{"compound": "B11 ZrAg", "space_group": "P4/nmm", "system": "(001) surface, 19.6 Å film", "method": "r2SCAN meta-GGA", "average nearest-neighbor distance [Å]": 2.897, "z_max − z_min of the slab's atomic positions [Å]": 17.72, "closest atom–atom distance [Å]": 2.869}
{"compound": "magnesium indium selenide", "space_group": "R-3m", "system": "2D slab, 2 layers thick", "method": "PBE+D3(BJ)", "average nearest-neighbor distance [Å]": 2.583, "z_max − z_min of the atomic positions [Å]": 23.39, "avg. interlayer spacing [Å]": 13.20}
{"compound": "RuNiSi2", "space_group": "P21", "system": "(001) surface, 9.1 Å film", "method": "DFT (PBEsol)", "average nearest-neighbor distance [Å]": 2.353, "z_max − z_min of the slab's atomic positions [Å]": 7.544, "closest atom–atom distance [Å]": 2.331}
{"compound": "(1 1 0)-oriented MnFeCo2 surface", "space_group": "P4mm", "system": "thickness t = 3.4 Å", "method": "DFT (PBEsol)", "average nearest-neighbor distance [Å]": 2.388, "z_max − z_min of the slab's atomic positions [Å]": 2.022, "closest atom–atom distance [Å]": 2.359}
{"compound": "CeRh2P2", "space_group": "P4/nmm", "system": "(100) surface, 6.2 Å film", "method": "DFT (PBEsol)", "average nearest-neighbor distance [Å]": 2.443, "z_max − z_min of the slab's atomic positions [Å]": 4.604, "closest atom–atom distance [Å]": 2.246}
{"compound": "(0 0 1)-oriented Al4GeO8 surface", "space_group": "C2/m", "system": "thickness t = 7.6 Å", "method": "DFT (PBE)", "average nearest-neighbor distance [Å]": 1.797, "z_max − z_min of the slab's atomic positions [Å]": 6.788, "closest atom–atom distance [Å]": 1.730}
{"compound": "(11-20)-oriented BeGeAs2 surface", "space_group": "P3m1", "system": "thickness t = 5.7 Å", "method": "DFT (PBEsol)", "average nearest-neighbor distance [Å]": 2.269, "z_max − z_min of the slab's atomic positions [Å]": 4.244, "closest atom–atom distance [Å]": 2.199}
{"compound": "(11-20)-oriented Al3PAs2 surface", "space_group": "P3m1", "system": "thickness t = 4.0 Å", "method": "DFT (PBE)", "average nearest-neighbor distance [Å]": 2.364, "z_max − z_min of the slab's atomic positions [Å]": 2.550, "closest atom–atom distance [Å]": 2.303}